A neutral gallium vacancy (V_Ga) (next to 8 Ta) in hexagonal Ga5Ta6 (P63/mmc, #194) (44 atoms per supercell) was studied in DFT-r2SCAN, where its average outward movement of the atoms coordinating the defect site equals -0.081 Å and its displacement d_max of the most displaced host atom equals 0.210 Å.